Simulation summary

alpha-quartz SiO2, O monovacancy (V_O), charge +1, spin 1/2, about C1 symmetry, nucleus: O with 2 Si at 1.61 to 1.62 Å, 1.62 Å from the atom with the most spin, the highest in isotropic coupling's size of 3 such | r2SCAN on HSE06 geometries (remark: this charge is never the stable one) | ¹⁷O quadrupole coupling constant: -5.16 MHz | Voronoi spin population of the atom: 0.060 electrons
ferroelectric orthorhombic HfO2, Al substituting for Hf (Al_Hf), charge +1, spin 1, about C1 symmetry, nucleus: O with 1 Al at 1.94 Å and 3 Hf at 2.14 to 2.39 Å, 2.68 Å from the atom with the most spin | hybrid DFT (HSE06) (remark: a lower, rearranged state exists; the electron may be partly the host's own; the sign means little, as η is near 1) | ¹⁷O quadrupole coupling constant: -1.25 MHz | asymmetry parameter of the electric-field-gradient (EFG) tensor: 0.98
α-Al2O3, Sb substituting for Al (Sb_Al), charge -3, spin 1/2, about C1 symmetry, nucleus: O with 3 Al at 1.78 to 1.86 Å and 1 Sb at 2.34 Å, 2.34 Å from the atom with the most spin | r2SCAN on HSE06 geometries (remark: this charge is never the stable one) | ¹⁷O quadrupole coupling constant: 3.53 MHz | Voronoi spin population of the atom: 0.110 electrons